Simulation summary

NaCaCdP [No. 216]; MS2; volume per atom: 23 Å³/atom
Zr3Te [P4/mmm]; MACE-MPA-0 (machine-learned potential); formation energy from the elements: 0.1 eV per atom
MgZn<sub>4</sub>S<sub>5</sub> [No. 82], same cell size and shape as MgZn<sub>4</sub>Se<sub>5</sub>; DFT (r2SCAN); total (electronic + ionic) dielectric constant: 11
PbSi<sub>2</sub>Ge [No. 8]; PET-OMAD-S (machine-learned potential); bulk modulus: 57 GPa
Mg4Pd3In [P4/mmm]; hybrid DFT (HSE06); bulk modulus: 80 GPa
Sr<sub>2</sub>Mg<sub>2</sub>HfScAu<sub>4</sub> [No. 21], same cell size and shape as Sr<sub>2</sub>Mg<sub>2</sub>HfScPt<sub>4</sub>; DFT (r2SCAN); average nearest-neighbor distance: 2.827 Å; mean Au-site bond distance (CN = 5): 2.706 Å
YZn<sub>2</sub>AlGa [No. 22]; OFR2; density of states within about 0.4 eV of the Fermi energy: 0.243 states/eV per atom
Ru<sub>2</sub>AlCu [No. 166]; hybrid DFT (HSE06); density of states within about 0.2 eV of the Fermi energy: 0.577 states/eV per atom; average electron speed at the Fermi level: 3.326 10⁵ m/s